Calculated properties

Li2CuAl in F-43m; RPA on RPBE's orbitals, for r2SCAN's lowest face; surface energy γ (RPA): 0.90 J/m^2
CuGeAs2(001) surface in I-42d; RPBE (remark: on (001), nearest to As and Ge); DFT-RPBE O2 dissociation barrier starting from the gas-phase molecule: 0.24 eV
MgZn7O8(10-10) surface in P3m1; the study of adsorption in HSE06 (starting from r2SCAN's structures); E_ads(H) from HSE06: 0.29 eV
Na3WN3 in Cc; r2SCAN+rVV10; magnetization M: 0.00 Bohr magnetons per atom
YAg3P2S8 in C2/c, Pd on Ag's site; r2SCAN+rVV10, against HSE06's band edges; deepest defect transition level, from the nearer of the VBM and CBM: 1.40 eV; donor energy level below the bottom of the conduction band: 2.32 eV; E_A − E_V of the dopant: 1.57 eV
HgCdTeS in Pna2_1; G0W0 with spin-orbit coupling; calculated band gap: 1.00 eV
Fe2VAl(331) surface in Fm-3m, treated as non-magnetic; GGA-PBEsol; surface energy: 3.49 J/m^2
BaTm2Te4 in Pnma, neutral Te-site vacancy (V_Te), Te-rich; r2SCAN+rVV10; formation energy E_f: 3.97 eV
La3Cu2 in I4/mmm; r²SCAN; shear elastic modulus: 20 GPa; E: 52 GPa
Mg4ZnO5 in I4/m; r²SCAN; magnetization M: 0.00 Bohr magnetons per atom
ScAlB4 in P6/mmm; r2SCAN+rVV10; γ (most stable face and termination): 1.70 J/m^2
AgAlTeS in Cc; r2SCAN+rVV10; minimum energy separation to the next conduction band for states near the CBM: 0.39 eV; smallest principal value of the conduction-band effective mass tensor: 0.18 m_0; heaviest principal electron mass: 0.20 m_0; magnitude of the exchange splitting of the conduction band edge: 0.00 eV; splitting between the lowest and next conduction bands at the conduction band minimum: 0.46 eV; smallest separation ΔE_min to the next band for near-edge hole states: 0.33 eV
Sr3Hf2O7 in Ccce; r²SCAN; calculated direct band gap: 4.82 eV
AsS in Pbcn; r2SCAN+D4; vacuum level offset ΔE_vac between the two sides of an isolated layer: 0.00 eV
TlHoTe2 in R-3m; HSE06 with spin-orbit coupling where it matters, averaged at 300 K, over all directions (remark: without spin-orbit coupling); average effective mass of holes with the HSE06 hybrid functional: 0.20 m_0
Ba2PCl in R-3m; HSE; calculated direct band gap: 1.90 eV; bandgap calculated with spin–orbit coupling (SOC): 1.88 eV